{"compound": "initially bare 4H-SiC(11-20), after adsorbing 14.9 HF per nm²", "system": "reaction HF(g) → HF(surface, split or whole), 1.07 nm² cell", "method": "HSE06//r²SCAN+rVV10", "remark": "r2SCAN+rVV10 missed its lab check on metals; a rebuilt layer, which a real surface needn't reach", "average ΔE of reaction over the coverage range from zero to the present coverage [eV]": -2.58, "interval-averaged reaction energy (coverage from 11.2/nm² to the current coverage) [eV]": -1.49}
{"compound": "Cl/Si(100)-(2×1) (1 ML, one Cl per dimer atom)", "system": "C atom (in CH3; bonded to 3 H, and to Si of the surface) of reacted AlHMe2 (split into CH4AlCl (with Cl from the slab, on Cl) and CH3 (on Si)), θ = 0.85 nm⁻²", "method": "r²SCAN ΔSCF on r²SCAN+rVV10 geometries", "remark": "not checked against measurements; other products may be lower", "core-level C 1s binding-energy shift (relative to C bonded to 3 H and Al in gaseous AlHMe2) [eV]": -0.64, "initial-state part of the C 1s shift (relative to C bonded to 3 H and Al in gaseous AlHMe2) [eV]": 1.46, "final-state (screening) part of the C 1s shift (relative to C bonded to 3 H and Al in gaseous AlHMe2) [eV]": -2.10}
{"compound": "indium gallium zinc oxide InGaZnO4", "space_group": "P2/m, monoclinic", "system": "pair made of N on the O site and a vacancy on the In sublattice (N_O–V_In), Ga and Zn ordered in rows, charge +1, spin 1/2, on the In site with 6 O at a mean 2.19 Å and the O site with 1 Ga and 3 In at a mean 2.15 Å, about C1 symmetry", "method": "r²SCAN on HSE06 geometries", "total gallium spin population [electrons]": 0.00, "total indium spin population [electrons]": 0.02, "total nitrogen spin population [electrons]": 0.70, "total oxygen spin population [electrons]": 0.28, "total zinc spin population [electrons]": 0.00}
{"compound": "Ta", "space_group": "Im-3m, cubic", "system": "substitutional W on the Ta site at the 1/2⟨111⟩ 71° mixed dislocation, slip vector 1/2⟨111⟩ on (110), line sense along ⟨111⟩, one defect per 8.5 Å of dislocation length", "method": "r²SCAN on PBEsol geometries", "remark": "this method missed its lab check", "dislocation binding energy Eb (Eb > 0 means attraction) [eV]": 0.09}
{"compound": "polar orthorhombic (Pca21) ZrO2 with Gd on 12.5% of the cation sites and compensating vacancies on 3.12% of the O sites", "system": "clamped to the polar phase's (001) plane at +2% biaxial strain, in its own lowest orientation, one quasi-random Zr28Gd4O62 cell", "method": "r²SCAN+rVV10", "remark": "not checked against measurements", "shortest edge length of the pseudo-cubic unit cell [Å]": 5.054, "second-longest pseudocubic lattice parameter [Å]": 5.212, "long-axis lattice parameter of the pseudocubic cell [Å]": 5.399}
{"compound": "protonolysis reaction ScH2Br(g) + H2(g) → ScH3(g) + HBr(g)", "method": "ωB97X-D3(BJ)", "internuclear separation of the reacting Sc–Br bond in the first reactant [Å]": 2.44, "Sc-Br Mayer BO (reacting bond, reactant 1)": 1.01, "Hirshfeld partial charge on the Sc atom of the first reactant [e]": 0.69, "interatomic distance of the second reactant's H–H bond involved in the reaction [Å]": 0.76, "Mayer bond index of the reacting H–H bond of the second reactant": 1.00}
{"compound": "monoclinic HfO2", "space_group": "P21/c", "system": "Lu on Hf's site next to Ti on Hf's site, charge +1, spin 1, about C1 symmetry, nucleus: O with 1 Ti at 2.08 Å and 2 Hf at 2.23 to 2.27 Å, with the most spin", "method": "r²SCAN on HSE06 geometries", "remark": "in a test radical the isotropic part was over 25% off the all-electron value", "isotropic ¹⁷O HFCC [MHz]": -43.4, "¹⁷O dipolar hyperfine coupling T (A∥ = a_iso + 2T) [MHz]": -53.5}
{"compound": "amorphous In-Zn-O with In:Zn = 1:1", "system": "In atom (bonded to 5 O; 2.95 Å from the defect) at an O vacancy with one H 2.3 Å away (charge -1; as H on metal; the missing O was bonded to 1 In and 3 Zn; the metals nearest to the vacant site are In at 1.9 Å, Zn at 2.0 Å, Zn at 2.2 Å, Zn at 2.2 Å and In at 3.0 Å)", "method": "r²SCAN", "remark": "not checked against measurements; a learned potential made the glass; it may ionize in a larger cell; metals trap two of the electrons, and in HSE06 such forms are almost never as stable as charge +1; without the cell's charged background, about 0.2 eV higher per unit of positive charge; with the core hole its sign may differ", "initial-state In 1s core-level binding energy shift relative to the In average in the defect-free film [eV]": -0.07, "change in the atom's initial-state In 1s binding energy on introducing the defect [eV]": 0.05}
{"compound": "diamond (C)", "system": "substitutional Cd dopant (Cd_C), overall spin moment 3 μB when the defect charge is +1, 2 μB when it is 0", "method": "r²SCAN", "remark": "such values missed their lab check", "Franck–Condon relaxation energy in charge state +1 after a vertical transition from charge state 0 [eV]": 0.13, "Huang–Rhys factor in charge state +1, starting from the geometry of charge state 0": 2.4, "1D effective phonon energy ħΩ, charge +1, +1/0 CCD [meV]": 55, "Franck–Condon relaxation energy in charge state 0 after a vertical transition from charge state +1 [eV]": 0.08, "Huang–Rhys factor in charge state 0, starting from the geometry of charge state +1": 1.5, "1D effective phonon energy ħΩ, charge 0, +1/0 CCD [meV]": 52}
{"compound": "N/NiAl(110) with 13.0 N atoms nm⁻² adsorbed on the originally clean surface", "system": "surface unit cell of 0.92 nm²", "method": "RPBE//r²SCAN+rVV10", "remark": "a rebuilt layer, which a real surface needn't reach; its electronic state is in doubt; r2SCAN+rVV10 missed its lab check on level shifts; r2SCAN+rVV10's magnetism here may be an artefact", "change in work function from the unmodified surface [eV]": -0.71}
{"compound": "reaction W((CH3)3CN)2(N(CH3)2)2* → W(CH3C(CH2)(CH3)N)((CH3)3CN)(N(CH3)2)2* + H* on Si-terminated tetragonal WSi2(112)", "method": "rev-vdW-DF2", "remark": "this method missed its lab check", "apparent activation barrier, referenced to the gas-phase reactant [eV]": -1.39}
{"compound": "vapor-phase conversion of Pt(CH3)2(CO) into PtH(CH3O)(CH3)2(CO) via CH3OH oxidative addition", "method": "ωB97X-D3(BJ)", "remark": "a species has a lower, rearranged form; the path may end in a higher isomer of the product", "molar reaction entropy ΔrS at T = 298 K and p = 1 bar [J/(mol K)]": -174.0, "zero-point energy correction to the reaction enthalpy [kJ/mol]": 2.9}
{"compound": "tantalum boride TaB2", "space_group": "P6/mmm, hexagonal", "system": "Mg on the Ta site (Mg_Ta)", "method": "optB86b-vdW on r²SCAN geometries", "remark": "not checked against measurements", "solution energy of Mg relative to bulk Mg and bulk Ta [eV]": 0.38}
{"compound": "B at a subsurface interstitial site of the C54-phase TiSi2(131) surface terminated by both Si and Ti", "system": "lattice constants a < b < c, 1.4 B per nm², energetically preferred site at 2.15–4.3 Å depth", "method": "BEEF-vdW on rescaled rev-vdW-DF2 geometries", "remark": "the same calculation in rev-vdW-DF2 missed its lab check on pure metals", "E_abs(B) vs. BH3(g) − 3/2 H2(g) (exothermic if < 0) [eV]": -0.35, "E − E(B on surface) [eV]": 0.29}
{"compound": "2H-stacked MoTe2 (P63/mmc) in which hafnium substitutes for 4.17% of the molybdenum atoms (impurity density 5.4×10²⁰ cm⁻³)", "system": "bulk van der Waals crystal, ordered neutral dopants, lattice fixed at undoped-host r2SCAN+rVV10 values, mm2 (C2v) site, without spin-orbit coupling", "method": "TASK on r²SCAN+rVV10 geometries", "remark": "not checked against measurements; another form is close in energy, and other methods may prefer it", "shift of the valence band maximum on doping, referenced to the host atomic cores [eV]": 0.089, "Bloch spectral weight of the VB edge [%]": 69, "Hf character of the VBM [%]": 2.5, "VBM exchange splitting ΔEex (minority − majority) [eV]": 0.208, "doping-induced conduction band edge shift (aligned at the host cores) [eV]": 0.026, "unfolded weight at the conduction band edge Ec [%]": 90}
{"compound": "amorphous In-Zn-O with In:Zn = 1:3", "system": "O atom (of those within 4 Å) whose 1s level changes most at an O vacancy (charge 0)", "method": "LAK ΔSCF on r²SCAN geometries", "remark": "not checked against measurements; a learned potential made the glass; most sites may ionize in a larger cell; some sites aren't minima in HSE06; some sites include a lasting rearrangement of the glass", "O 1s XPS binding-energy shift from the element's mean in the defect-free film (27-site average) [eV]": -0.05, "O 1s chemical shift with respect to the average O 1s binding energy in the defect-free film, lowest of 27 sites [eV]": -0.85, "shift in O 1s core-electron binding energy (ΔCEBE) from the O average of the film without defects, maximum of 27 sites [eV]": 0.83, "site-to-site variation (1σ) in the O 1s core-level shift across 27 sites [eV]": 0.34, "mean O 1s binding-energy shift of the 3 sites coordinated by 2 In and 2 Zn, referenced to the mean for O in the defect-free film [eV]": -0.22, "mean O 1s binding-energy shift of the 4 sites coordinated by 3 In and 1 Zn, referenced to the mean for O in the defect-free film [eV]": -0.30}
{"compound": "one added water molecule (whole or as two hydroxyls) in amorphous In-Ga oxide (In:Ga = 3:1)", "system": "at a site beside a void where it rests at charge 0 as two hydroxyls, with O bonded to Ga at 2.17 Å, In at 2.21 Å, In at 2.29 Å, and O bonded to In at 2.16 Å, In at 2.19 Å, In at 2.35 Å", "method": "r²SCAN", "remark": "a learned potential made the glass; not checked against measurements, and a related check on crystals missed; one site in one model", "energy change on splitting the molecule into two hydroxyl groups [eV]": -1.38}
{"compound": "N(CH3)2-precovered (3.9 nm⁻²), Si-terminated TaSi2(10-12) with adsorbed SiH2Cl2", "system": "1.53 nm² surface supercell", "method": "RPBE//rev-vdW-DF2", "remark": "the same calculation in rev-vdW-DF2 missed its lab check on clean surfaces; an adsorbed state may be short-lived; it may split as it lands; it binds differently on the clean surface", "adsorption energy difference from the bare surface (positive if weaker) [eV]": 0.19}
{"compound": "the aqueous cleavage of the Si-H bond of Si-H at a corner of a ten-atom cage cut from silicon and capped with H, as on a (111) face (a cluster model of silicon) by OH⁻ with N(CH3)4⁺", "system": "3 further explicit waters, etchant at 1 mol/L, its parts already together, associative path", "method": "ωB97M-V/SMD//B3LYP-D4", "remark": "this method missed its lab check; in ωB97M-V/SMD it lies below a neighboring minimum, so is no barrier from that side", "free energy of the third activated complex (H transfer) relative to the sum of the individual reactant free energies at 25 °C [kJ/mol]": 51.3}
{"compound": "gallium nitride GaN", "system": "pair made of Fe on the Ga site and a vacancy on the N sublattice (Fe_Ga–V_N), net spin moment: 5 μB for charge +3, 4 μB for charge +2, metastable defect configuration for charge +2", "method": "HSE06", "remark": "such values missed their lab check", "0 K emission peak width (FWHM) for capture of a CBM electron by the +3 charge state [eV]": 0.40}
{"compound": "N on O's site near the interface of SiO2 on Si(001)", "system": "Si side of interface 2, 0.3 Å in, site bound to 2 Si", "method": "r²SCAN", "remark": "one site in one model; the same calculation in HSE06 missed its lab check", "0/-1 trap level above the silicon valence band edge [eV]": 0.21}
{"compound": "aluminum nitride AlN", "system": "Ta on the Al site (Ta_Al), charge +1, spin 1/2, about Cs symmetry, nucleus: N with 3 Al at 1.91 Å and 1 Ta at 2.08 Å, 2.08 Å from the atom with the most spin", "method": "r²SCAN on HSE06 geometries", "remark": "in a test radical the isotropic part was over 25% off the all-electron value", "a_iso(¹⁴N) [MHz]": -0.37, "dipolar hyperfine coupling T of ¹⁴N (A∥ = A_iso + 2T) [MHz]": 2.24}
{"compound": "Pt-Al compound PtAl2", "space_group": "Fm-3m, cubic", "system": "one extra C atom, on a Pt site, having kicked out the Pt atom", "method": "r²SCAN + defect scattering theory", "remark": "not checked against measurements; less reliable, as a host atom has left its site; another form has nearly the same energy", "residual resistivity per atomic percent in the dilute limit [μΩ cm per at.%]": 17.6}
{"compound": "corundum (Al2O3)", "system": "pair made of Ca on the Al site and N on the O site (Ca_Al–N_O), lowest formation energy configuration for each q", "method": "HSE06", "remark": "the pair may not be bound; the supercell may bias an open shell's anisotropy; not checked against measurements", "defect level E(-1/-2) − Ev, hydrostatic strain with ΔV/V₀ = -1.5% [eV]": 4.215, "defect level E(-1/-2) − Ev, hydrostatic strain with ΔV/V₀ = +1.5% [eV]": 4.116, "thermodynamic transition level ε(-1/-2) relative to the valence band maximum under -2% biaxial strain in the (001) plane [eV]": 4.246, "thermodynamic transition level ε(-1/-2) relative to the valence band maximum under +2% biaxial strain in the (001) plane [eV]": 3.882, "thermodynamic transition level (-1/-2) relative to the valence band maximum, uniaxial stress along [100] giving -1% strain, energetically preferred orientation [eV]": 4.174, "thermodynamic transition level (-1/-2) relative to the valence band maximum, uniaxial stress along [100] giving +1% strain, energetically preferred orientation [eV]": 4.111}
{"compound": "MgZnO2 (Pmc2₁) with 12.5% Sb substitution for Mg (2.6×10²¹ cm⁻³)", "system": "ordered alloy host, neutral dopants in a periodic supercell, lattice fixed at undoped r2SCAN values, Cs site, without spin-orbit coupling", "method": "LAK on r²SCAN geometries", "remark": "not checked against measurements; the host is distorted throughout the cell; another form is close in energy, and other methods may prefer it", "calculated average energy above Ev of the dopant-induced gap band in the minority-spin channel [eV]": 0.79, "calculated minority-spin in-gap impurity band minimum (energy above the VBM) [eV]": 0.51, "calculated highest energy of the dopant-induced gap band in the minority spin channel with respect to the VBM [eV]": 0.89, "degree of filling of the minority-spin dopant band in the forbidden gap [%]": 100, "dopant (Sb) contribution to the spin-minority defect band in the gap [%]": 26, "fraction of the minority-spin in-gap impurity band localized on the nearest neighbors of Sb [%]": 56}
{"compound": "low-cristobalite SiO2(101) (single-silanol coverage: 4.9 nm⁻²)", "system": "band of the umbrella of CH3 bonded to Si (3 modes per cell) at the reacting site before the step O-SiMe3* + HfCl4 → O-HfCl3* + SiMe3Cl (earlier: SiMe3(NMe2) binds at O-H and loses NMe2 as HNMe2), 1.6 nm² supercell", "method": "r²SCAN+rVV10", "remark": "such values missed their lab check in r2SCAN+rVV10", "intensity-weighted ⟨ν̃_harm⟩ [cm⁻¹]": 1272, "harmonic wavenumber ν̃ of the deuterated analogue (D instead of H) [cm⁻¹]": 1013}
{"compound": "Sc substituting for Zr at the 180° domain wall on (010) in ferroelectric orthorhombic (Pca2_1) ZrO2", "system": "tetragonal order reversed and polar layers in registry across the DW (local Pbca structure), defect charge -1, site (0, 0, 0) of the nonpolar reference cell, 1 defect/54 Å² of DW, DW propagation by O displacement across the cation plane", "method": "r²SCAN+rVV10", "remark": "not checked against measurements; uncorrected for its images' field, which can attract the wall", "barrier to the wall stepping through the defect in the more favourable direction [eV]": 0.694, "activation energy for the domain wall to step through the defect (harder direction) [eV]": 0.695, "ΔE_barrier for the DW to pass the defect, overall, easier direction [eV]": 0.694, "ΔE_barrier for the DW to pass the defect, overall, harder direction [eV]": 0.695}
{"compound": "W", "space_group": "Im-3m, cubic", "system": "[0-11] step (for a miscut toward (100)) on the (211) surface, 1 ML high, unreconstructed", "method": "RPBE on rescaled PBEsol geometries", "remark": "not checked against measurements; fitted to a few narrow terraces", "step-step interaction coefficient A (energy per unit length A/w², terrace width w) [meV Å]": -374}
{"compound": "one Cr atom adsorbed on a freestanding 1H-MoS2 monolayer bearing one upper-surface V_S, at 2% biaxial tension", "method": "HSE06+rVV10 on r²SCAN+rVV10 geometries", "remark": "the same calculation in r2SCAN+rVV10 missed its lab check", "binding energy at the most stable site, relative to the free atom (positive = bound) [eV]": 3.17, "ΔE_min (ref. adatom on pristine sheet) [eV]": -1.68}
{"compound": "a-In–Ga–Zn–O with cation ratio In:Ga:Zn = 2:1:2", "system": "Zn atom (bonded to 4 O; 3.50 Å from the defect) at interstitial H (charge -1; as H on metal; nearest metals Zn at 1.7 Å, Zn at 1.7 Å, In at 3.2 Å, In at 3.2 Å and Zn at 3.5 Å)", "method": "HSE06 on r²SCAN geometries", "remark": "such values missed their lab check; a learned potential made the glass; usually not the lowest form at this charge", "electric quadrupole interaction constant C_Q(⁶⁷Zn) [MHz]": 21.4}
{"compound": "Zn4SeS3", "space_group": "P-43m, cubic", "system": "Co on the Zn site (Co_Zn), atomically ordered alloy", "method": "DD-RSH-CAM", "remark": "this method missed its lab check", "stable dopant charge state q (the only one) [e]": 0.00}
{"compound": "monoclinic ZrO2", "system": "Sb on the Zr site (Sb_Zr), N_defect = 1e20 cm^-3, charge state +1, free-carrier scattering omitted", "method": "HSE06 (partly with r²SCAN force constants) + T-matrix and Boltzmann transport", "remark": "the same calculation in r2SCAN missed its lab check on dopants that give free carriers; the host's anharmonic force constants fit less well than usual", "⟨τph-def⁻¹⟩ at 8 THz (mass difference only) [ns⁻¹]": 8.6}